rev-vdW-DF2 run on aluminum acetylacetonate species Al(acac)(CH₃)₂ on Ru(101̄1), acac: acetylacetonate finished: longest C-C bond length in the adsorbate = 1.51 Å, longest aluminum-oxygen bond length in the adsorbate = 1.86 Å, longest carbon-oxygen bond length in the adsorbate = 1.40 Å
rev-vdW-DF2 run on adsorbed Si(CH₃)(OC(CH₃)(CHC(CH₃)(O))) on cobalt (0001) finished: longest C-C bond length in the adsorbate = 1.51 Å
rev-vdW-DF2 run on SiH₃OCH(CH₂N(CH₃)₂)(CH₃)(ads) on Ni(111) finished: longest C-C bond length in the adsorbate = 1.53 Å, longest carbon-nitrogen bond length in the adsorbate = 1.45 Å, d_C–H of the adsorbed species = 1.14 Å, d_C–O of the adsorbed species = 1.43 Å, d_O–Si of the adsorbed species = 1.66 Å, longest silicon-hydrogen bond length in the adsorbate = 1.50 Å
rev-vdW-DF2 run on cyclo[CH2CH2CH2CH2CH2CH2] adsorbed on Ru/Si-terminated CsCl-type RuSi(110) finished: longest C-C bond length in the adsorbate = 1.53 Å
rev-vdW-DF2 run on Al(acac)I adsorbed on Al/Sc-terminated Al3Sc(111), acac: acetylacetonate (remark: some starts fell apart, so it may be short-lived) finished: longest C-C bond length in the adsorbate = 1.52 Å, longest carbon-oxygen bond length in the adsorbate = 1.47 Å, d_Al–I of the adsorbed species = 2.61 Å
rev-vdW-DF2 run on cyclic surface species cyclo[CH(CH₂CH₃)CH₂CH₂CH₂CH₂] on the mixed cobalt/silicon-terminated CoSi₂(110) face finished: longest C-C bond length in the adsorbate = 1.55 Å
rev-vdW-DF2 run on Co(cyclo[CCHCHCHCH])(CO)2 adsorbed on Al/Co-terminated CoAl(110) finished: longest C-C bond length in the adsorbate = 1.46 Å, d_C–H of the adsorbed species = 1.19 Å, d_C–O of the adsorbed species = 1.19 Å
rev-vdW-DF2 run on Al(N(CH₃)₂)2(C5H5) adsorbed on the mixed Al–Rh termination of RhAl(110) (remark: some starts fell apart, so it may be short-lived) finished: longest C-C bond length in the adsorbate = 1.53 Å, d_Al–C of the adsorbed species = 2.08 Å